Task: estimate the rev-vdW-DF2 result for Ta2TiVO8 [Cm].
Answer: electronic DOS in a window of about ±0.4 eV centered on the Fermi energy 0.353 states/eV per atom, degree of spin polarisation around EF 53.37 % and largest local spin magnetic moment μ_spin 1.843 Bohr magnetons

Task: estimate the PBE result for a Pt(Si)^{0} center (next to 2 Pt, 3 Si, 1 Ti and 4 Zr) in Zr2TiPtSi4 [#6] (32-site supercell) (remark: doubtful: the average over energy may be far from the value at the Fermi level itself, and can even change the other way).
Answer: electronic DOS in a window of about ±0.4 eV centered on the Fermi energy 0.586 states/eV per atom

Q: What does PBEsol give for CoWP [#62]?
A: The electronic DOS in a window of about ±0.4 eV centered on the Fermi energy is 0.644 states/eV per atom.

Task: estimate the PBE+D3 result for a Se(S)^{0} center in Cd2SSe [#166] (28-site supercell).
Answer: electronic DOS in a window of about ±0.4 eV centered on the Fermi energy 0.119 states/eV per atom

Task: estimate the PBEsol result for a V(Nb)^{0} center (site 2 of 4) in TaNb5C6 [#174] (36-site supercell).
Answer: electronic DOS in a window of about ±0.4 eV centered on the Fermi energy 0.352 states/eV per atom

Q: What does LDA give for Al2Bi2Te3 [R-3m]?
A: The electronic DOS in a window of about ±0.4 eV centered on the Fermi energy is 0.275 states/eV per atom.

Q: What does TPSS give for Pb4Hf2ZrNbO12 [#139] (remark: doubtful)?
A: The electronic DOS in a window of about ±0.4 eV centered on the Fermi energy is 0.198 states/eV per atom.

Task: estimate the PBEsol result for a Pt(Ni) center in L10 NiFe (+0.75% equibiaxial strain parallel to (001), Pt doping level 6.25%).
Answer: electronic DOS in a window of about ±0.4 eV centered on the Fermi energy 0.798 states/eV per atom, degree of spin polarisation around EF -34.60 %, total magnetic moment per cell 51.36 Bohr magnetons and largest local spin magnetic moment μ_spin 2.594 Bohr magnetons

Task: estimate the SCAN result for Pt2NiPdSi4 [Pm].
Answer: electronic DOS in a window of about ±0.4 eV centered on the Fermi energy 0.256 states/eV per atom

Task: estimate the LDA result for a Sn(Mn) center in InMnO3 [#194] (12.5% Sn substitution) (remark: not the ground state).
Answer: electronic DOS in a window of about ±0.4 eV centered on the Fermi energy 0.197 states/eV per atom, degree of spin polarisation around EF 19.39 %, total magnetic moment per cell 27.76 Bohr magnetons and largest local spin magnetic moment μ_spin 3.767 Bohr magnetons

Q: What does PBE give for an As(Bi) center in NiAs-type nickel bismuthide (1/16 substitution)?
A: The electronic DOS in a window of about ±0.4 eV centered on the Fermi energy is 0.606 states/eV per atom.

Task: estimate the PBEsol result for Pd3Pt3SiGe2 [Pm].
Answer: electronic DOS in a window of about ±0.4 eV centered on the Fermi energy 0.210 states/eV per atom and E_mix (ref. PdPtGe and PdPtSi, both P1) 3.744 meV atom⁻¹

Q: What does PW91 give for a V(Ti)^{0} center (site 1 of 7) in HfTi7Si8 [#6] (32-site supercell)?
A: The electronic DOS in a window of about ±0.4 eV centered on the Fermi energy is 0.487 states/eV per atom.

Q: What does optB88-vdW give for TiNbCuAl5 [#123]?
A: The electronic DOS in a window of about ±0.4 eV centered on the Fermi energy is 0.708 states/eV per atom.

Task: estimate the PBE result for a Sn(Ga) center (3-fold site) in LuCoGa5 [#123] (1/20 substitution).
Answer: electronic DOS in a window of about ±0.4 eV centered on the Fermi energy 0.360 states/eV per atom

Task: estimate the LDA result for a Se(As) center (next to 1 Sn and 3 Zn) in ZnSnAs2 (zinc tin diarsenide) [#160] (12.5% Se substitution) (remark: doubtful).
Answer: electronic DOS in a window of about ±0.4 eV centered on the Fermi energy 0.174 states/eV per atom